Crystal & Space group & Case & Method & Result \\
\hline
CeZnPO & R-3m & +0.75% biaxial strain in the (10-10) plane & MACE-MPA-0 (machine-learned potential) & energy relative to the unstrained structure 1.068 meV per atom; ⟨σ∥⟩ (tension positive) 1.274 GPa \\
Fe2CoAlC & P4/mmm & at 6 GPa & LDA & total magnetic moment per atom 0.05 μB per atom \\
Fe2V2O7 & C2/c & - & PBEsol & total magnetic moment per atom 0.73 μB per atom \\
Pb2ScBiO6 & R-3 & +0.75% uniaxial strain along [0001] & PBEsol & energy relative to the unstrained structure 0.301 meV per atom; axial stress under uniaxial loading (tensile positive) 0.862 GPa \\